Cd2Zn3Se5 (Cm), Cu substituting for Zn (site 1 of 2), 1 in 9
functional: r2SCAN
cell length a: 7.137 Å
b: 20.78 Å
c-axis length: 4.102 Å
mean dopant-site bond length (CN = 4): 2.427 Å
change in average atomic volume: -0.768 %

BaGaGe (P6$_{3}$/mmc, #194), Sr-for-Ba substitution ($\mathrm{Sr_{Ba}}$) (site 2 of 2), site fraction 1/12
functional: r2SCAN
cell length a: 4.328 Å
c-axis length: 20.48 Å
mean dopant-site bond length (CN = 12): 3.524 Å
change in average atomic volume: -0.840 %

ScSbO$_{4}$ (I4$_{1}$md, #109)
functional: r2SCAN
cell length a: 6.680 Å
c-axis length: 6.397 Å

YFePd6 (P4/mmm)
functional: r2SCAN
cell length a: 3.999 Å
c-axis length: 7.908 Å